DFT results

r²SCAN+D3(BJ)-ATM run on Sc3Y2Al2N7 (R3m, No. 160) finished: computed band gap = 0.50 eV